We ran r²SCAN on the orthorhombic GeSi2 (010) surface (Imm2, #44) (17.7 Å thick hydrogen-passivated film) and found that its conduction band minimum below the vacuum level is 3.67 eV.

When the Ti_Sb defect (site 2 of 3) in a sheet of Sb3ScSe2Te4 (1 out of 6) is calculated with HSE06 (remark: doubtful), the conduction band minimum below the vacuum level is 4.04 eV.

We ran GGA-PBEsol on the (100) surface of Ga2PAs (Pmn21) (7.9 Å film) and found that its conduction band minimum below the vacuum level is 4.14 eV.

We ran PBE0@PBE on the (110) surface of AlN (F-43m) (9.3 Å film) and found that its conduction band minimum below the vacuum level is 2.45 eV. Experiment gives AlN (wurtzite, P63mc) an electron affinity of 1.9 eV (298 K).

When the rutile GeO2 (100) surface (t_film = 4.4 Å) is calculated with PBE+D3, the conduction band minimum below the vacuum level is 5.92 eV.

We ran GGA-PBEsol on the rhombohedral As3Ga5P2 (11-20) surface (R3m, #160) (t_film = 3.9 Å) and found that its conduction band minimum below the vacuum level is 3.75 eV.

We ran optB86b-vdW on a sheet of r-BN (R3m, #160) (layer count 4) (remark: doubtful) and found that its conduction band minimum below the vacuum level is 1.55 eV. Measurements on BN (cubic, F-43m) find an electron affinity of -0.3 eV.

When the zinc-blende MgO (110) surface (t_film = 6.4 Å) is calculated with HSE06@PBE, the conduction band minimum below the vacuum level is 2.36 eV. Experiment gives MgO (Fm-3m) an electron affinity of 1 eV.

We ran HSE06 on a (11-20) film of AlN2Sc (~8 Å thick ({110} of the parent cubic lattice), outermost Al replaced by In) and found that its conduction band minimum below the vacuum level is 2.97 eV.

We ran LDA on the rhombohedral BrF6K (11-20) surface (R-3, #148) (t_film = 7.6 Å) and found that its conduction band minimum below the vacuum level is 5.25 eV.

When a sheet of InSbSe2Te is calculated with r²SCAN (remark: doubtful), the conduction band minimum below the vacuum level is 5.05 eV.

When the tetragonal HfO2 (100) surface (t_film = 5.4 Å) is calculated with GGA-PBE, the conduction band minimum below the vacuum level is 2.22 eV. In experiments on HfO2 (phase not stated), the electron affinity is 2.5 eV.

We ran PW91 on the zircon-type BNbO4 (110) surface (t_film = 6.7 Å) and found that its conduction band minimum below the vacuum level is 5.20 eV.

We ran MS2 on the tetragonal Al5As4P (100) surface (I-4m2, #119) (t_film = 8.0 Å) and found that its conduction band minimum below the vacuum level is 4.28 eV.

We ran LDA on a (100) film of RbGaF4 (about 7 Å thick (on the ordered crystal's own axes), with Cl for the outermost F) (remark: doubtful) and found that its conduction band minimum below the vacuum level is 3.25 eV.

We ran MS2 on a (110) film of ClCu (thickness ≈ 9 Å, F substituted for the outermost Cl) and found that its conduction band minimum below the vacuum level is 4.01 eV.

We ran GGA-PBE on the orthorhombic GeSi (100) surface (Pmna, #53) (7.9 Å thick hydrogen-passivated film) and found that its conduction band minimum below the vacuum level is 3.46 eV.

When a sheet of monoclinic Br4CaCd (P2/m, #10) (layer count 3) is calculated with PBE+D3(BJ), the conduction band minimum below the vacuum level is 4.16 eV.

We ran PBEsol+D3(BJ) on the tetragonal FHNa2 (110) surface (P4/mmm, #123) (t_film = 4.7 Å) and found that its conduction band minimum below the vacuum level is 0.72 eV.

When a sheet of Ga4SeS3 (Cm) (2 layers) is calculated with rev-vdW-DF2 (remark: doubtful), the conduction band minimum below the vacuum level is 4.24 eV.

We ran GGA-PBEsol on the rock-salt SSr (001) surface (t_film = 17.9 Å) and found that its conduction band minimum below the vacuum level is 2.29 eV.

When a (110) film of GaN (thickness ≈ 11 Å, B substituted for the outermost Ga) is calculated with PBE+D4, the conduction band minimum below the vacuum level is 4.88 eV.

When a sheet of rhombohedral GeO3Ti (R-3, #148) (1L) is calculated with r²SCAN, the conduction band minimum below the vacuum level is 4.09 eV.

We ran r²SCAN on the (11-20) surface of Cd2AsCl (P3m1) (8.9 Å film) and found that its conduction band minimum below the vacuum level is 4.33 eV.